Task: estimate the r²SCAN result for Fe2PtO (C2, #5).
Answer: E_f -0.5 eV/atom

Q: What does r²SCAN+rVV10 give for C18H34MgN4O14 (P-1, #2)?
A: The calculated bandgap energy is 3.4 eV.

Task: estimate the r²SCAN result for HfPd4In3 (I4/mmm).
Answer: electric field gradient Vzz at Hf 3.44 ×10²¹ V/m², (Vxx − Vyy)/Vzz at the Hf site 0.00, Hf quadrupolar coupling magnitude 281 MHz, highest ν_NQR(Hf) 60.1 MHz, electric field gradient Vzz at Pd 3.52 ×10²¹ V/m² and (Vxx − Vyy)/Vzz at the Pd site 0.42

Task: estimate the r²SCAN result for SrCa2Ge6 (P6/mmm, #191).
Answer: position of the reflectivity dip 650 nm and reflectance at the dip 48 %

Q: What does r²SCAN with spin–orbit coupling give for K6SbO5Br (F-43m)?
A: The spin splitting of the valence band is 0.00 meV and the conduction-electron spin splitting is 0.00 meV.

Task: estimate the r²SCAN result for Y2Pd12As7 (P-3).
Answer: intraband plasma frequency 2.50 eV, Fermi velocity vF (rms) 2.81 ×10⁵ m/s, λ × ρ0 24.3 ×10⁻¹⁶ Ω m², smallest principal plasma frequency 2.06 eV, largest intraband plasma frequency 3.20 eV and product of bulk resistivity and mean free path (ρ0λ) along the optimal axis 16.3 ×10⁻¹⁶ Ω m²

Task: estimate the r²SCAN result for Y2Ru2Zn (C2/c).
Answer: closest Ru–Ru contact distance 2.46 Å, shortest Ru–Zn bond length 2.60 Å and shortest Y–Ru bond length 2.92 Å

Q: What does r²SCAN+rVV10 give for C24H10Cr2F4O10P2 (P-1)?
A: The conduction-band effective mass is 8.70 m_0.

Task: estimate the r²SCAN result for InGa3Al (C2/m, #12).
Answer: absorption cross section per unit volume of a small sphere in water from 400 to 700 nm 4.4 μm²/μm³ and absorption cross section per unit volume of a small sphere in water from 700 to 1350 nm 1.3 μm²/μm³

Task: estimate the r²SCAN result for Li5Cu3O6 (P1).
Answer: V/N 10 Å3/atom

Q: What does HSE give for NaBaClF2 (P4mm, #99)?
A: The calculated smallest valence-to-conduction band separation at the same k-point is 7.01 eV and the calculated band gap with SOC is 6.94 eV.

Task: estimate the r²SCAN result for Y4CuAl12 (Im-3m, #229).
Answer: real permittivity ε′ at 633 nm -2.3 and imaginary permittivity ε″ at 633 nm 30

Q: What does r²SCAN give for Cu4Au3 (Immm, #71)?
A: The interband ε2 averaged over 800–2500 nm is 22.

Task: estimate the r²SCAN+rVV10 result for Rb2Np2Se5 (Cmce, #64).
Answer: magnetic moment 0.7 Bohr magnetons per atom

Task: estimate the r²SCAN+rVV10 shifted to the HSE06 gap result for C9H6N2O (P-1, #2).
Answer: direct absorption onset at α = 1 μm⁻¹ 4.36 eV, calculated absorption onset energy minus bandgap 0.10 eV, direct absorption onset at α = 10 μm⁻¹ 4.40 eV, α at 589 nm (direct transitions only) 0.00 per μm and limiting efficiency of a 0.5-micrometre-thick solar cell based on the direct absorption spectrum 0.0 %

Task: estimate the r²SCAN+U result for Ti2Si2O7 (C2/m, #12).
Answer: magnetic moment 0.0 Bohr magnetons per atom

Q: What does r²SCAN give for Mg4Pd3Cu (R-3m, #166)?
A: The shortest Mg–Pd bond length is 2.71 Å and the shortest Mg–Cu bond length is 2.73 Å.

Task: estimate the r²SCAN result for PdTe (Fm-3m, #225).
Answer: n(Pd 4d) per atom summed over filled states 9.3, band center ε_4d − EF of occupied Pd states -2.93 eV, n(Te 5s) per atom summed over filled states 1.8, band center ε_5s − EF of occupied Te states -11.75 eV, n(Te 5p) per atom summed over filled states 4.1 and band center ε_5p − EF of occupied Te states -3.60 eV

Q: What does r²SCAN give for Hf2Zr2Ni2In5 (P2/m, #10)?
A: The interband contribution to ε2 at 3 eV is 17 and the interband contribution to ε2 at 5 eV is 10.

Task: estimate the r²SCAN+rVV10 result for Ba3Ga2Se6 (C2/c).
Answer: centre of gravity of the occupied Se 4p states with respect to the top of the valence band -1.70 eV

Task: estimate the r²SCAN shifted to the HSE06 gap result for Li6CuCl8 (I4/mmm).
Answer: calculated absorption onset energy minus bandgap 0.56 eV, direct absorption onset at α = 10 μm⁻¹ 3.39 eV, α at 589 nm (direct transitions only) 0.00 per μm and limiting efficiency of a 0.5-micrometre-thick solar cell based on the direct absorption spectrum 5.3 %

Q: What does r²SCAN give for Hf2FeCo (P4/mmm, #123)?
A: The maximum ρλ over the transport axes is 13.9 ×10⁻¹⁶ Ω m² and the degree of spin polarization of the current is 60 %.

Q: What does r²SCAN give for Zr4GaC2P (P-6m2, #187)?
A: The maximum ρλ over the transport axes is 125 ×10⁻¹⁶ Ω m².

Task: estimate the r²SCAN+U shifted to the HSE06 gap result for PbFe2O(BO3)2 (R32).
Answer: direct absorption onset at α = 1 μm⁻¹ 4.11 eV, calculated absorption onset energy minus bandgap 0.03 eV, direct absorption onset at α = 10 μm⁻¹ 4.66 eV, α at 589 nm (direct transitions only) 0.00 per μm and limiting efficiency of a 0.5-micrometre-thick solar cell based on the direct absorption spectrum 0.0 %